Crystal & Symmetry & System & Theory & Remark & Result \\
\hline
gas-phase dissociative ionization e⁻ + AlH(OtBu) → AlH⁺ + OtBu + 2 e⁻ & - & - & B2GP-PLYP-D3(BJ)//ωB97X-D3(BJ) & not checked against measurements & thermochemical reaction threshold ΔE(0 K) 11.72 eV \\
first intermediate in the aqueous cleavage of the Ge-O bond of GeF3-OSiH3 (a cluster model of SiGe's oxide) by HCl & - & 3 further explicit waters, etchant at 1 mol/L, its parts already together, associative path; at this point: adduct & B3LYP-D4/C-PCM & - & Ge-O bond distance (bond to the leaving group) 1.798 Å; Ge-Cl bond length (entering group) 2.180 Å; angle between the newly formed bond and the leaving-group bond 121 deg \\
Mo(110)/m-HfO$_{2}$(010)/Mo(110) (+5.6 O/nm²) & - & Hf atom (bonded to 6 O at 2.05 to 2.20 Å and 1 Mo at 3.52 Å; 2.7 Å into the monoclinic HfO2(010) from the electrode's outer plane) in a stack & r²SCAN & one small model of the interface & hafnium net charge from Bader partitioning of the ground-state density 2.57 e; electron gain Δn at the core-hole site (bands within ~1 eV of E$_{F}$) 0.48 \\
non-crystalline In–Ga–Zn oxide with [In]:[Ga]:[Zn] = 1:3:6 & - & Zn atom (bonded to 3 O; to 4 O without the defect; 2.73 Å from the defect) at interstitial H (charge -1; as H on metal; nearest metals Zn at 1.6 Å, Zn at 1.7 Å, Zn at 2.7 Å, Zn at 3.0 Å and Zn at 3.0 Å) & LAK on r2SCAN geometries & such values missed their lab check; a learned potential made the glass; usually not the lowest form at this charge; the sign means little, as η is near 1 & ⁶⁷Zn NMR quadrupolar coupling parameter C_Q 42.1 MHz \\
amorphous GaZnO_x (Ga/Zn = 1/1) & - & O atom (bonded to 2 Ga and 2 Zn; to 2 Ga and 1 Zn without the defect; 2.82 Å from the defect) at an O vacancy (charge +2; the missing O was bonded to 1 Ga and 3 Zn; nearest metals Zn at 2.0 Å, Zn at 2.3 Å, Zn at 2.5 Å, Ga at 3.2 Å and Ga at 3.2 Å) & HSE06 on r2SCAN geometries & such values missed their lab check; a learned potential made the glass; includes a lasting rearrangement of the glass & oxygen-17 quadrupolar coupling C_Q -3.83 MHz \\
NiCl$_{2}$(10$\bar{1}$4) & - & reaction Ni(tfac)* + Cl* + Htfac(g) → Ni(tfac)2* + HCl(g) (tfac = trifluoroacetylacetonate) at a top Ni atom (originally bonded to 5 Cl), surface unit cell of 1.44 nm² & HSE06-D3(BJ)//r2SCAN+rVV10 & not checked against measurements & ΔE$_{rxn}$ for the ligand-uptake step 0.37 eV \\
bixbyite In$_{2}$O$_{3}$ & - & H at an interstitial site neighboring an O-site vacancy (H$_\text{i}$–V$_\text{O}$), total spin moment of 0 μB in the +3 charge state and 1 μB in the +2 charge state & DD-r2SCAN & one charge is never the lowest (negative U); the pair isn't bound at some charges; the host also self-traps holes; such values missed their lab check & E$_{em}$^vert (h⁺ capture, initial q = +2) 2.07 eV \\
cubic Cu & No. 225 & Ga substituting for Cu at the unstable stacking fault for 1/2[1$\bar{1}$0] slip on (110) & RPBE on r2SCAN geometries & not checked against measurements & E$_{seg}$ at the site nearest the fault plane, negative for binding -0.102 eV \\
trigonal Ni$_{2}$Al$_{3}$ & No. 164 & Ru-on-Al substitution (Ru$_\text{Al}$), Al 1a site & RPBE + defect scattering theory & not checked against measurements; it's magnetic in only some functionals & orientationally averaged specific residual resistivity (dilute limit) 36.7 μΩ cm per at.% \\
methyl-terminated amorphous SiO$_{2}$ with residual OH (2.8 Si-CH$_{3}$ and 1.4 OH per nm²), a model of SiOCH & - & H2O adsorbed on a full inhibitor layer of butylphosphonic acid (bound by BuPO3H2 + OH* → PC4H10O3* + H2O; 0.7 per nm²), 1.45 nm² surface unit cell & optB88-vdW//r2SCAN+rVV10 & r2SCAN+rVV10 missed its lab check on layers' densities and losses; one patch of a glass that a learned potential made; the slab may have a lower form & molecular adsorption energy (negative if bound) -0.50 eV \\
NbP2 & C2/m & - & rev-vdW-DF2 & not checked against measurements & harmonic Gibbs free energy of formation at 200 °C from solid Nb and black phosphorus -0.712 eV atom⁻¹; harmonic Gibbs free energy of formation at 300 °C from solid Nb and black phosphorus -0.705 eV atom⁻¹; harmonic Gibbs free energy of formation at 400 °C from solid Nb and black phosphorus -0.698 eV atom⁻¹ \\
cubic ZrN & No. 225 & unsupported 0.23-nm-thick nanosheet with (100) faces, made, 1 monolayer & RPBE on rescaled r2SCAN geometries & not checked against measurements & excess energy with respect to bulk at 0 K 1.073 eV atom⁻¹; excess energy per unit nominal surface area at 0 K 1.61 J/m2 \\
the gas-phase dissociative electron attachment e⁻ + Si2H5Cl → SiH2ClSiH2⁻ + H & - & parent molecule: chlorodisilane & r2SCAN-D4//ωB97X-D3(BJ) & not checked against measurements & thermochemical reaction threshold ΔE(0 K) 1.48 eV \\
non-crystalline In–Ga–Zn oxide with [In]:[Ga]:[Zn] = 1:2:1 & - & O atom (bonded to 1 In and 3 Zn; 3.36 Å from the defect) at an O vacancy (charge +2; the missing O was bonded to 1 In, 1 Ga and 1 Zn; nearest metals Zn at 2.1 Å, Ga at 2.7 Å, In at 2.9 Å, Zn at 3.4 Å and Ga at 3.5 Å) & HSE06 on r2SCAN geometries & such values missed their lab check; a learned potential made the glass; includes a lasting rearrangement of the glass & oxygen-17 quadrupolar coupling C_Q -1.65 MHz \\
oxygen adatom layer on the silicon-terminated (111) surface of TiSi$_{2}$ in the C54 structure & - & 1.36 nm² surface supercell & RPBE//rev-vdW-DF2 & not checked against measurements; the surface itself rearranges; lies above a mixture of thinner and denser layers in rev-vdW-DF2; may be far too high, as forms that rebuild the surface were set aside & average formation energy per adsorbate at a coverage of 15.4 nm⁻², relative to gas-phase O$_{2}$ -3.34 eV \\
the intermediate in the aqueous oxidation of the Si-Si bond of Si(SiH3)(OH)2-SiH3 (a cluster model of silicon) by HO2⁻ & - & 3 further explicit waters, etchant at 1 mol/L, multistep oxidation; at this point: adduct & ωB97M-V/SMD//B3LYP-D4 & - & Si-Si WBO (bond to leaving group) 0.88; partial charge on the central Si from IAO population analysis 1.13 e; charge of the departing Si atom in the intrinsic atomic orbital basis 0.27 e \\
the reaction CH3NCH2* → CH3NCH* + H* on Si-terminated ZrSi2(021) (axes c < a < b) & - & - & rev-vdW-DF2 & not checked against measurements & ΔE$_{r}$ (each adsorbed species calculated separately) -0.29 eV \\
coincidence interface of C54 TiSi2(001) with two sheets of graphene & - & matched at 1:4 surface cells, rotated by 0.1°, graphene strained by -2.8% and -3.4%, with a the shortest axis and c the longest & rev-vdW-DF2 & the same calculation in r2SCAN missed its lab check; an idealized interface; the partner is strained, as a thick film wouldn't be; a lower structure may exist & work of adhesion 0.43 J/m2; separation energy of the interface, with interfacial atoms staying on their original sides 0.52 J/m2 \\
cubic BN & No. 216 & H at an interstitial site (H$_\text{i}$), charge 0, spin 1/2, about C3v symmetry, nucleus: N with 1 H at 1.05 Å and 3 B at 1.52 Å, 2.36 Å from the atom with the most spin & r2SCAN on HSE06 geometries & - & ¹⁴N nuclear quadrupole coupling constant 0.35 MHz; spin density integrated over the atom's Voronoi cell 0.160 electrons \\
NiAl & Pm-3m & free-standing 1.07 nm thick (111) film, 13 atomic layers, both faces Al-terminated, with 7.1 Cl atoms/nm² adsorbed in an ordered layer on the top face, 300 K, current along [1-21] & RPBE on rescaled r2SCAN geometries & not checked against measurements & ballistic conductance per unit width 9.61 G₀/nm; ballistic conductance normalised to cross-sectional area 0.681 ×10¹⁵ S/m²; ratio of ballistic conductance per cross-sectional area to that of the bulk 0.671; conductivity relative to bulk at the same constant relaxation time 0.547; ballistic conductance relative to the clean film along the same crystal direction 0.971 \\
cubic CoSi & No. 198 & unsupported 1.1-nm-thick nanosheet with (100) faces, made, 20 atomic layers thick, Co/Si termination on both sides, each cut 0.87 Å above the adjacent Co/Si layer, ordered F adsorption on the top side at a coverage of 5.2 atoms/nm² & r²SCAN & magnetic here, unlike the bulk, perhaps spuriously; functionals differ widely on its moments & N(E$_{F}$) per atom of the conductor 0.304 states/(eV atom) \\
the aqueous cleavage of the Si-H bond of SiH(SiH3)2-H (a cluster model of silicon) by two HF & - & 3 further explicit waters, etchant at 1 mol/L, its parts already together, associative path & ωB97M-V/SMD//B3LYP-D4 & this method missed its lab check; the change with temperature is unreliable & Gibbs free energy barrier at 80 °C (largest rise from the reactants or any preceding minimum) 102.9 kJ mol⁻¹; base-10 logarithm of the per-bond Eyring rate in s⁻¹ at 80 °C and a pre-associated etchant concentration of 1 mol L⁻¹ -2.4 \\
an extra Nb atom in amorphous TiN & - & relaxed from the largest voids, mean over sites & r²SCAN & not checked against measurements; a learned potential made the glass; the glass settled further at some sites & solution energy relative to bulk Nb -0.23 eV \\
hydroxylated α-Al2O3(0001), with 15.3 bridging OH per nm² & - & band of the O-H stretch of hydrogen-bonded OH bonded to two Al (2 modes per cell) at the reacting site before the step O-H* + HfCl4 → O-HfCl3* + HCl, 1.4 nm² cell & r2SCAN+rVV10 & such values missed their lab check in r2SCAN+rVV10 & intensity-weighted ⟨ν̃_harm⟩ 3583 cm⁻¹; harmonic wavenumber after deuteration (H → D) 2608 cm⁻¹ \\